DFT results

formula & case & functional & remark & ΔE‡ from the separately adsorbed reactants [eV] \\
\hline
reaction Ru(PhEt)(chd)* + O* → Ru(cyclo[C(CHCH3)CHCHCHCHCH])(chd)* + OH* on Ru(0001) precovered with 5.0 O per nm² & 1.59 nm² cell, PhEt: ethylbenzene, chd: 1,3-cyclohexadiene & optB88-vdW//rev-vdW-DF2 & the same calculation in rev-vdW-DF2 missed its lab check on clean surfaces' barriers & 1.47 \\
the reaction Mo(N(CH3)2)2* + H* → Mo(N(CH3)2)* + HN(CH3)2* on Si-terminated tetragonal MoSi2(112) & - & RPBE//rev-vdW-DF2 & - & 1.83 \\
step in which adsorbed CH2CHCCH2 and adsorbed O react to give adsorbed CH2CCHCH and adsorbed OH on Rh(111) & - & optB88-vdW//rev-vdW-DF2 & the same calculation in rev-vdW-DF2 missed its lab check & 1.57 \\
step in which adsorbed CH3CH2C(O)CHCHCHCH and adsorbed O react to give adsorbed CH3CH2C(O)CHCHCCH and adsorbed OH on Mo(110) & - & RPBE//rev-vdW-DF2 & - & 1.79 \\
the reaction Al(C2H5)3F* + RhF5* → Al(C2H5)2F* + Rh(C2H5)F5* on Al/Rh-terminated RhAl(110) & - & r²SCAN+rVV10//rev-vdW-DF2 & the same calculation in rev-vdW-DF2 missed its lab check; a bond is so stretched that an adsorbate may be little more than its pieces; the barrier may be far too high, as the path may not begin at the reactant's lowest pose; the path may not begin at the reactant's pose; only an estimate, as no saddle converged; a reactant or product has no intact minimum & 2.27 \\
step in which adsorbed CCHCHCCCHO and adsorbed O react to give adsorbed CCHCHCCCO and adsorbed OH on Ir(211) & - & optB88-vdW//rev-vdW-DF2 & the same calculation in rev-vdW-DF2 missed its lab check & 1.69 \\
the reaction CH3C* + O* → CH2C* + OH* on Ni(111) & - & rev-vdW-DF2 & this method missed its lab check & 1.31 \\
the reaction AlH3I* + Cu* → AlH2I* + CuH* on Al-terminated θ-CuAl2(001) & - & rev-vdW-DF2 & this method missed its lab check; the surface itself rearranges & 0.28 \\
reaction MoH(NH2)Cp2* + H* → Mo(NH2)Cp2* + H2* on Mo/N-terminated β-Mo2N(001) & - & optB88-vdW//rev-vdW-DF2 & the same calculation in rev-vdW-DF2 missed its lab check; further bonds break past the saddle & 1.19 \\
surface step IrF6* + AlCl3* → IrF5* + AlCl3F* on the Al/Ir-terminated (110) face of IrAl & - & optB88-vdW//rev-vdW-DF2 & the same calculation in rev-vdW-DF2 missed its lab check; the surface itself rearranges; only an estimate, as no saddle converged & 0.70 \\
surface reaction MoO(OH)Br2* + H* → MoOBr2* + H2O* on the Si-terminated Mo3Si(110) surface & - & RPBE//rev-vdW-DF2 & - & 1.34 \\
the reaction Ti(N(CH3)2)2Cl2* + Al(CH3)3* → Ti(N(CH3)2)2Cl* + Al(CH3)3Cl* on Al-terminated γ-TiAl(110) & - & optB88-vdW//rev-vdW-DF2 & the same calculation in rev-vdW-DF2 missed its lab check; the saddle is only one stage's, and another may be higher; DFT didn't follow the whole path & 0.65 \\